First-principles data

| Compound | Symmetry | Case | Theory | Result |
|---|---|---|---|---|
| Ga₃NPAs | #156 | - | DFT-PBEsol | near-Fermi-level density of states (DOS, window half-width ≈ 0.2 eV) 0.087 states/eV per atom; shear modulus (VRH average) 45.04 GPa; Young's modulus (Voigt–Reuss–Hill average) 116.0 GPa; C11 146.1 GPa; C12 63.19 GPa; C13 51.11 GPa |
| ordered MnFeHf₀.₅Zr₀.₅Si₂ | #21 | [010]–[001] shear strain: +3.6% | DFT-HSE06 | near-Fermi-level density of states (DOS, window half-width ≈ 0.2 eV) 0.282 states/eV per atom; spin polarisation of the electronic states near the Fermi level -16.58 %; largest on-site spin moment 3.587 Bohr magnetons; elastic strain energy 5.500 meV/atom; shear stress σ_s 3.264 GPa |
| Ba₂SrMg | #123 | at the lattice parameters of Ba₂SrZn | DFT-PBEsol | near-Fermi-level density of states (DOS, window half-width ≈ 0.2 eV) 1.276 states/eV per atom; unscreened plasma energy averaged over polarisation directions 2.658 eV; ħω_p,ab 2.990 eV; intraband plasma frequency ω_p (E ∥ c) 1.821 eV; direction-averaged ρλ 22.62 10⁻¹⁶ Ω m²; bulk resistivity × MFP, basal plane 18.09 10⁻¹⁶ Ω m² |
| ScNbSn | #129 | - | DFT (LDA) | near-Fermi-level density of states (DOS, window half-width ≈ 0.2 eV) 1.054 states/eV per atom |
| WNi₂ | #71 | - | DFT-PBEsol | near-Fermi-level density of states (DOS, window half-width ≈ 0.2 eV) 0.600 states/eV per atom; average band velocity magnitude at E_F 4.155 10⁵ m/s; shear modulus (VRH average) 115.5 GPa; Young's modulus (Voigt–Reuss–Hill average) 304.6 GPa; ν (Hill average) 0.318; speed of sound (longitudinal, polycrystalline) 5.587 km/s |
| TiCu₂ | #63 | - | DFT-r2SCAN | near-Fermi-level density of states (DOS, window half-width ≈ 0.2 eV) 0.512 states/eV per atom; energy per atom referenced to the P6/mmm structure -4.85 meV/atom |
| B19 VPt | Pmma | +1.6% uniaxial strain along [010], other dimensions held | DFT-HSE06 | near-Fermi-level density of states (DOS, window half-width ≈ 0.2 eV) 0.773 states/eV per atom; average band velocity magnitude at E_F 4.020 10⁵ m/s; elastic strain energy 5.972 meV/atom; tension-positive uniaxial stress 8.423 GPa |
| ScZr₃Ge₂ | #115 | - | DFT-HSE06 | near-Fermi-level density of states (DOS, window half-width ≈ 0.2 eV) 0.608 states/eV per atom |
| PbSi₆C | #111 | - | DFT-PBEsol | near-Fermi-level density of states (DOS, window half-width ≈ 0.2 eV) 0.185 states/eV per atom |
| tetra-auricupride (AuCu) | - | -1.6% strain applied along the [001] axis | DFT-HSE06 | near-Fermi-level density of states (DOS, window half-width ≈ 0.2 eV) 0.203 states/eV per atom |
| Ru₅Pb₃ | #65 | - | DFT (LDA) | near-Fermi-level density of states (DOS, window half-width ≈ 0.2 eV) 1.107 states/eV per atom; spin polarisation of the electronic states near the Fermi level -25.67 %; largest on-site spin moment 0.620 Bohr magnetons |
| Hf4SiC2As | P-6m2 | - | DFT-PBEsol | near-Fermi-level density of states (DOS, window half-width ≈ 0.2 eV) 0.335 states/eV per atom; shear modulus (VRH average) 114.0 GPa; Young's modulus (Voigt–Reuss–Hill average) 281.1 GPa; C11 293.5 GPa; C12 86.38 GPa; C13 128.3 GPa |